Formula & Space group & Case & Method & Result \\
\hline
zinc oxide (ZnO) & - & - & SevenNet-l3i5 (machine-learned potential) & lowest optical phonon frequency at Γ (imaginary shown as negative) 91.18 cm⁻¹ \\
NbV3C2N2 & Pmm2 & - & PET-MAD-S 1.6 (machine-learned potential) & lowest optical phonon frequency at Γ (imaginary shown as negative) 228.9 cm⁻¹ \\
Mg₃STe₂ & #156 & - & PET-OMAD-S+D3(BJ) (machine-learned potential) & lowest optical phonon frequency at Γ (imaginary shown as negative) 27.69 cm⁻¹ \\
AlCuSiSe₄ & #82 & +3% biaxial strain in the (001) plane & PET-OMat-S (machine-learned potential) & lowest optical phonon frequency at Γ (imaginary shown as negative) 67.71 cm⁻¹ \\
lithium niobate (LiNbO₃) & #12 & - & PET-OMat-S+D3(BJ) (machine-learned potential) & lowest optical phonon frequency at Γ (imaginary shown as negative) -28.15 cm⁻¹ \\
Sr₃Si₂P₄ & #15 & on the lattice of Sr3Si2As4 & SevenNet-l3i5 (machine-learned potential) & lowest optical phonon frequency at Γ (imaginary shown as negative) 34.62 cm⁻¹ \\
SrIn2As2 & P63/mmc & -3.6% uniaxial strain along [11-20] & MACE-MPA-0 (machine-learned potential) & lowest optical phonon frequency at Γ (imaginary shown as negative) 30.93 cm⁻¹ \\
SnAg₂F₆ & #162 & - & SevenNet-0 (machine-learned potential) & lowest optical phonon frequency at Γ (imaginary shown as negative) 26.10 cm⁻¹ \\
AlInPSb & #160 & +2% biaxial strain in the (0001) plane, other dimensions held & PBEsol & lowest optical phonon frequency at Γ (imaginary shown as negative) 51.30 cm⁻¹ \\
SrKCO₃F & #187 & +3% biaxial strain in the (11-20) plane & PBE & lowest optical phonon frequency at Γ (imaginary shown as negative) 65.39 cm⁻¹; mean electronic dielectric constant ε∞ 2.270; long-wavelength index of refraction (isotropic average) 1.507 \\
GaRu₂P & #4 & - & MACE-MPA-0 (machine-learned potential) & lowest optical phonon frequency at Γ (imaginary shown as negative) 112.1 cm⁻¹ \\
AuHf₂ & #139 & on the lattice of Hf2Cu & PBEsol & lowest optical phonon frequency at Γ (imaginary shown as negative) 110.1 cm⁻¹ \\
CuGaKAs₂ & #115 & - & PET-OMAD-S (machine-learned potential) & lowest optical phonon frequency at Γ (imaginary shown as negative) 56.84 cm⁻¹ \\
TlCdHg₄Sr₂ & #166 & - & PET-OMAD-S (machine-learned potential) & lowest optical phonon frequency at Γ (imaginary shown as negative) 27.61 cm⁻¹ \\
SnZr2CGe2 & P3m1 & - & LDA & lowest optical phonon frequency at Γ (imaginary shown as negative) -86.90 cm⁻¹ \\
tantalum disulfide (TaS₂) & - & sheet, +2.4% biaxial strain in its plane & r2SCAN & lowest optical phonon frequency at Γ (imaginary shown as negative) 209.0 cm⁻¹ \\